| crystal | system | method | remark | result |
|---|---|---|---|---|
| hydroxylated α-cristobalite SiO2(101) (single silanols, 4.9 OH/nm²) | band of the Hf-Cl stretch of Cl bonded to Hf (2 modes per cell) at the reacting site after the step O-HfCl3* + H2O2 → O-HfCl2(OOH)* + HCl (earlier: HfCl4 binds at O-H and loses Cl as HCl), slab model with a cell area of 1.6 nm² | r²SCAN+rVV10 | the product may have lower forms; less sure, as it couples to atoms that were held | relative contribution of the named vibration to the band 62 % |
| amorphous-phase WO3 | reaction W-O + H2 → W-H + H-O of one molecule with one W-O bond, at one 1.7 Å bond picked for a low product, with the attacked W bonded to 4 O, and the leaving O to 1 W, with the molecule beside it, before it reacts | r²SCAN+rVV10 | a learned potential made the glass; its cells are open ones, with large voids | W–O distance (attacked atom to leaving atom) 1.70 Å; W···H separation of the attacked centre and the guest molecule's attacking atom 2.64 Å; distance d(H–H) between the molecule's attacking atom and the atom being transferred 0.75 Å; distance between the leaving-group oxygen and the transferring hydrogen 2.67 Å |
| the reactant complex of the gas-phase oxidative addition IrH(PF3)3 + CH3OH → IrH2(CH3O)(PF3)3 | singlet | PW6B95-D3(BJ)//ωB97X-D3(BJ) | not checked against measurements; strong spin-orbit coupling is left out | H − H(separated reactants) at 298 K -29.3 kJ mol⁻¹ |
| polar Pca2_1 Hf0.5Zr0.5O2(001) slab between the (110) faces of two tungsten electrodes shorted together | 8 cation planes, ordered alloy film, bcc W strained in-plane to the film, monodomain with abrupt interfaces, P from cubic fluorite, top electrode's first atomic layer swapped entirely for Nb, up-polarized (toward the top interface) | LDA on r²SCAN+rVV10 geometries | not checked against measurements | n-type barrier-height shift at the top interface compared with the unmodified one -0.72 eV |
| In-Ga-O in the amorphous phase (In:Ga at. ratio 2:1) | In atom (bonded to 6 O at 2.11 to 2.29 Å), no defects, quench #3 | DFT-r2SCAN | such values missed their lab check, which had only other elements; a learned potential made the glass | ¹¹⁵In quadrupolar coupling constant C_Q 133 MHz; asymmetry parameter of the nuclear quadrupole interaction 0.85 |
| clean germanium (111) surface with a 2×2 array of adatoms | neutral Se atom on Ge's site, 1.66 nm² simulation cell | rev-vdW-DF2//r²SCAN+rVV10 | r2SCAN+rVV10 missed its lab check | energy of segregation from the sixth to the first (top) atomic layer at a threefold site, negative when favourable -1.74 eV; segregation energy from the sixth atomic layer to the third atomic layer, negative if favourable -0.92 eV |
| ferroelectric Pca2_1 Hf0.5Zr0.5O2(001) film sandwiched between Ti-terminated TiN(111) electrodes under short-circuit conditions | t = 8 cation planes, cation-ordered alloy, rock-salt TiN strained to lattice-match the film, sharp single-domain model, P measured from the cubic fluorite phase, Ru substituted for the electrode metal in its first plane at the top interface, P directed away from the top interface | LDA on r²SCAN+rVV10 geometries | the same calculation in HSE06 missed its lab check; the film became distorted at an interface | n-type SBH (polarization away from the interface) 1.10 eV; electron barrier height for polarization directed toward the interface 0.27 eV; hole Schottky barrier height with polarization pointing away from the interface 2.84 eV; hole barrier height for polarization directed toward the interface 3.68 eV |
| alpha-quartz germanium dioxide | Hf_Ge center, charge +1, spin 1/2, about C1 symmetry, nucleus: O with 2 Ge at 1.71 to 1.75 Å, 2.83 Å from the atom with the most spin | DFT-HSE06 | - | smallest-magnitude principal value of the ¹⁷O hyperfine tensor 7.70 MHz; intermediate-magnitude principal value of the ¹⁷O hyperfine tensor 7.84 MHz; principal component of A(¹⁷O) with the largest absolute value -10.8 MHz; core-polarization contribution to the ¹⁷O isotropic hyperfine coupling constant 5.03 MHz |